DFT results

| Formula | Symmetry | Method | Remark | Energy of mixing from VFe2Sn3 and VFe2Pb3 in the Cmmm structure [meV/atom] |
|---|---|---|---|---|
| orthorhombic Fe2 Pb2 Sn1 V1 | Amm2 | GAM | doubtful: it includes the strain energy of another functional's geometry | 2.287 |